Compound	Space group	System	Theory	Remark	Result
MgAl2 intermetallic	#141	-	r2SCAN	not checked against measurements	spin-summed Fermi surface area 40.2 Å⁻²; mean Fermi velocity v_F 12.3 ×10⁵ m/s; Fermi-level DOS per atom 0.385 states/(eV atom)
gaseous HMe-amd	-	name: N,N'-dimethylacetamidine	CCSD(T)//ωB97X-D3(BJ)	-	VIE 8.36 eV; adiabatic ionization energy 7.96 eV
inward diffusion of N at the Al/Sc-terminated Al3Sc(111) surface	-	the most weakly bound atom of an adsorbed layer of 4.6 N atoms/nm² (4 per cell), with the others left on the surface, from its most stable site on the surface to that up to 2.15 Å deep	rev-vdW-DF2	not checked against measurements	effective barrier for the overall process, ZPE not included 0.82 eV; zero-point energy (ZPE) contribution to the activation barrier -0.02 eV; ν_0(300 °C) 5.7e+12 s⁻¹
Si–Si backbond rupture by HF2⁻ in an aqueous medium at a Si(100) site modeled as SiH(OH)-Si on an edge of a Si10 cage with H termination	-	associative pathway, 3 additional explicit waters, etchant concentration 1 mol/L	LC-ωPBE-D3(BJ)/SMD//B3LYP-D4	this method missed its lab check; the vibrations don't confirm a saddle	Gibbs energy of activation at 25 °C taken as the largest increase from the reactants or any preceding minimum 82.2 kJ mol⁻¹; log10(k_Eyring/s⁻¹) per bond at 25 °C with 1 mol/L etchant -1.6
bare, unpassivated (-111) surface of the monoclinic polymorph of ZrO2	-	surface Zr atom (bonded to 6 O and H; 0.8 Å below the adsorbate-free surface's top heavy atom; one of 2 alike) beside reacted trisilylamine (split into SiH3 (on O) and H6NSi2 (on Zr)), θ = 0.75 nm⁻²	PBEsol ΔSCF on r2SCAN+rVV10 geometries	its lab check passed, but had no case like this; other products may be lower; less sure for a transition metal in a compound	Zr 3d5/2 binding energy shift relative to the substrate peak -0.14 eV
the reaction TaCl* + H* → Ta* + HCl* on Si-terminated TaSi2(10-12)	-	-	rev-vdW-DF2	this method missed its lab check	activation energy relative to the separately adsorbed reactants 3.01 eV
pyrite-type RhSe2	-	r2SCAN-relaxed structure	LAK	-	ρ₀λ figure of merit in the constant-mean-free-path approximation 11.9 ×10⁻¹⁶ Ω m²
amorphous In-Ga-Zn-O (In:Ga:Zn = 1:2:1)	-	O atom (bonded to 1 In and 2 Zn; 3.38 Å from the defect) at interstitial H (charge -1; as a hydroxyl; nearest metals Zn at 2.5 Å, Zn at 2.5 Å, Zn at 2.5 Å, Ga at 3.2 Å and Ga at 3.2 Å)	LAK on r2SCAN geometries	such values missed their lab check; a learned potential made the glass; metals trap two of the electrons, and in HSE06 such forms are almost never as stable as charge +1; includes a lasting rearrangement of the glass	nuclear quadrupole coupling constant C_Q of ¹⁷O 4.73 MHz
a-Si3N4 with NH2 and NH surface densities of 4.3 and 4.3 nm⁻²	-	band of the symmetric N-H stretch of weakly hydrogen-bonded NH2 bonded to Si (one mode per cell), slab model with a cell area of 1.2 nm²	r2SCAN+rVV10	one small patch, and a learned potential made the glass	average bond length for the stretching mode 1.017 Å; Cartesian force constant of the bonded pair projected onto the bond axis 39.8 eV/Å²; d(H···N) 2.34 Å
HfO2:Gd (Pca2₁, 12.5% cation-site substitution, 3.12% of O sites vacant for charge balance)	-	(001) film, ε_xx = ε_yy = +2%, single SQS cell (Hf28Gd4O62)	r2SCAN+rVV10	-	ECN(Gd) 6.7; average bond length of Gd 2.335 Å; ECN(Hf) 6.4; average bond length of Hf 2.133 Å; ECN(O) 3.3; average bond length of O 2.147 Å
gas-phase dissociative ionization e⁻ + SnMe3(NHMe) → SnMe2(NHMe)⁺ + CH3 + 2 e⁻	-	-	B2GP-PLYP-D3(BJ)//ωB97X-D3(BJ)	not checked against measurements	0 K thermochemical threshold energy 8.78 eV
hexagonal La2O3	#164	complex of a missing O atom and an interstitial H atom, charge -2, spin 3/2, on the O site with 4 La at a mean 2.39 Å, about C3v symmetry, nucleus: O with 6 La at 2.68 to 2.83 Å, 6.52 Å from the atom with the most spin, mean of 3 alike	HSE06	the ground state is unsure	¹⁷O HFC principal value A_ii (lowest in magnitude) -1.65 MHz; intermediate-magnitude principal value of the ¹⁷O hyperfine tensor -1.74 MHz; largest-magnitude principal value of the ¹⁷O hyperfine tensor -2.65 MHz; core contribution to the ¹⁷O Fermi contact term 0.20 MHz
the gas-phase oxidative addition Ni(CO)3 + SiH2Cl2 → NiH(SiHCl2)(CO)3	-	-	collision-limit rate theory on PW6B95-D3(BJ)//ωB97X-D3(BJ)	the same calculation in ωB97M-V missed its lab check on rates; no saddle was found, and the real rate may be far lower; may be far slower at low pressure; the bond is only partly broken in the product	log10 k_∞ at 100 °C (upper limit, k_∞ in cm³ molecule⁻¹ s⁻¹) -12.2; log10 k_∞ at 200 °C (upper limit, k_∞ in cm³ molecule⁻¹ s⁻¹) -12.6; log10 k_∞ at 300 °C (upper limit, k_∞ in cm³ molecule⁻¹ s⁻¹) -12.8; log10 k_∞ at 400 °C (upper limit, k_∞ in cm³ molecule⁻¹ s⁻¹) -13.0
low-density amorphous structure of InGaZnO4 at 5.24 grams per cubic centimetre	-	O atom (bonded to 2 In and 2 Zn; 3.26 Å from the defect) at interstitial H (charge -1; as a hydroxyl; nearest metals Zn at 2.7 Å, In at 2.8 Å, Ga at 2.8 Å, In at 3.0 Å and Zn at 3.1 Å)	LAK on r2SCAN geometries	such values missed their lab check; a learned potential made the glass; metals trap two of the electrons, and in HSE06 such forms are almost never as stable as charge +1; includes a lasting rearrangement of the glass	nuclear quadrupole coupling constant C_Q of ¹⁷O 1.28 MHz
AlB2-type LuB2	#191	r2SCAN-relaxed structure	r2SCAN with spin–orbit coupling + Boltzmann transport with a constant mean free path	the same calculation in r2SCAN missed its lab check	weak-field ordinary Hall coefficient at 295 K with the magnetic field along the a axis 0.403 ×10⁻¹⁰ m³/C; normal Hall coefficient at 295 K in a weak magnetic field parallel to c (negative for n-type conduction) -0.577 ×10⁻¹⁰ m³/C; ordinary R_H at 295 K (low-field limit, directional average, negative if electron-like) 0.076 ×10⁻¹⁰ m³/C
zinc-blende Si0.5Ge0.5	#216	Rh at the Si position, an ordered alloy, charge -1, atom: Ge with 1 Rh at 2.36 Å and 3 Si at 2.42 to 2.43 Å, 2.4 Å from the defect	PBEsol ΔSCF on r2SCAN geometries	such values missed their lab check; metastable, as the same atoms form a lower defect; one k-point can split like atoms by about 0.3 eV	binding-energy shift of the Ge 2p photoemission peak from its position in the defect-free material -0.43 eV